hydroxylated α-cristobalite SiO$_2$(101) (single silanols, 4.9 OH/nm²), Si atom (in C4H12NO3Si; bonded to O, N and C, and to O of the surface) of the adsorbed product of the step O-SiMe2(NMe2)* + O3 → O-SiMe(NMe2)(OOOMe)* (earlier: SiMe2(NMe2)2 binds at O-H and loses NMe2 as HNMe2), coverage 0.61 per nm²; PBEsol ΔSCF on r2SCAN+rVV10 geometries (remark: its lab check passed, but had no case like this; the product may have lower forms); binding energy E$_b$ of the silicon 2p3/2 level with respect to the vacuum level of the surface without adsorbates (calibrated to one measured line) 107.22 eV; Si 2p3/2 core-level shift with respect to the substrate line -1.18 eV
clean Si(111) 2×2, adatom/rest-atom reconstructed, Si atom (in ClH2Si; bonded to 2 H and Cl, and to Si of the surface) of reacted SiH2Cl2 (split into ClH2Si (on Si) and Cl (on Si)), coverage 0.65 per nm²; HSE06 ΔSCF on r2SCAN+rVV10 geometries (remark: its lab check passed, but had no case like this; the real surface's full reconstruction is left out; other products may be lower); binding energy E$_b$ of the silicon 2p3/2 level with respect to the vacuum level of the surface without adsorbates (calibrated to one measured line) 105.79 eV; Si 2p3/2 core-level shift with respect to the substrate line 1.69 eV
Cl-terminated Si$_{0.5}$Ge$_{0.5}$(100)-(2×1) (one Cl per dimer atom), surface Si atom (bonded to Cl and Ge, and to F and Cl of the adsorbate; 0.1 Å above the adsorbate-free surface's top heavy atom) beside reacted ClF3 (split into Cl (on Si) and 3 × F (on Si)), coverage 0.82 per nm²; PBEsol ΔSCF on r2SCAN+rVV10 geometries (remark: one random arrangement of the alloy; other products may be lower); binding energy E$_b$ of the silicon 2p3/2 level with respect to the vacuum level of the surface without adsorbates (calibrated to one measured line) 107.93 eV; Si 2p3/2 core-level shift with respect to the substrate line 2.57 eV
bare β-Si3N4(0001), surface Si atom (bonded to H and 3 N; 0.2 Å below the adsorbate-free surface's top heavy atom) beside reacted SiH2(NHtBu)2 (split into C8H19N2Si (on N and Si), H (on Si) and 2 × H (on N)), coverage 0.67 per nm²; r2SCAN ΔSCF on r2SCAN+rVV10 geometries (remark: its lab check passed, but had no case like this; the surface is metastable, as it has a lower form; other products may be lower); binding energy E$_b$ of the silicon 2p3/2 level with respect to the vacuum level of the surface without adsorbates (calibrated to one measured line) 106.80 eV; Si 2p3/2 core-level shift with respect to the substrate line -0.01 eV; initial-state part of BE(Si 2p3/2) − BE(substrate Si 2p3/2) -0.14 eV; final-state (screening) contribution to the Si 2p3/2 binding energy shift from the substrate line 0.13 eV